Simulation summary

Task: estimate the r2SCAN+rVV10 result for initially bare α-Al2O3(0001), after replacing 2.9 O per nm² by 2 Cl each (1.37 nm² cell) (remark: a rebuilt layer, which a real surface needn't reach).
Answer: mean Cl-Al bond length (added Cl bonded to 1 Al) 2.085 Å